r²SCAN gives V_Cu^{0} (14-fold site) in SrCu12 (space group C2/m) (Cu-rich environment, 26 atoms per supercell) an energy of formation of 0.82 eV.

optB88-vdW gives V_Ba^{0} in Ba2SrInO (space group P4/mmm) (supercell size: 40 atoms, reference: pure elements) an energy of formation of 1.48 eV.

GGA-PBEsol predicts that a neutral Te vacancy in AuCu2GaTe4 (space group I-42m) (32-atom cell, from the pure elements) has an energy of formation of 1.75 eV.

r²SCAN gives N_i^{0} in Ti2Ni (space group I4/mcm) (Ni-rich environment, 24 atoms per supercell) (remark: doubtful: a label or description may not fit the structure that was computed) an energy of formation of -2.53 eV.

optB88-vdW gives Ga_Y^{0} in Y3GaO (space group Pm-3m) (supercell size: 40 atoms, reference: pure elements) (remark: doubtful: it includes the strain energy of another functional's geometry) an energy of formation of 1.24 eV.

BEEF-vdW gives V_O^{0} (site 2 of 4) in NaLaNiWO6 (space group P2_1/m) (supercell size: 40 atoms, reference: pure elements) (remark: doubtful: it includes the strain energy of another functional's geometry) an energy of formation of 4.07 eV.

PET-OMat-S (machine-learned potential) gives neutral Rb on the K site in K2RbI3 (space group P-3m1) (vs. pure elements, 24 atoms/cell) an energy of formation of -0.02 eV.

optB88-vdW gives V_Y^{0} in Y3PtAl3Si2 (space group P-62m) (supercell size: 27 atoms, reference: pure elements) (remark: doubtful: it includes the strain energy of another functional's geometry) an energy of formation of 2.53 eV.

DFT-LDA gives a neutral Cu interstitial in Bi3SbS3Te3 (space group Cm) (30-atom cell, from the pure elements) (remark: doubtful: it includes the strain energy of another functional's geometry) an energy of formation of 0.91 eV.

GGA-PBEsol gives V_Ge^{0} (site 1 of 3) in Sr2Ir3AgGe4 (space group C222) (supercell size: 30 atoms, reference: pure elements) an energy of formation of 2.28 eV.

r²SCAN gives H_i^{0} in ordered Hf0.5Ti0.5Br3 (space group P-31m) (supercell size: 24 atoms, reference: pure elements) (remark: doubtful: it includes the strain energy of another functional's geometry) an energy of formation of 0.51 eV.

GGA-PBEsol gives V_Te^{0} (site 2 of 4) in a sheet of Sb6SeTe8 (supercell size: 30 atoms, reference: pure elements) an energy of formation of 1.19 eV.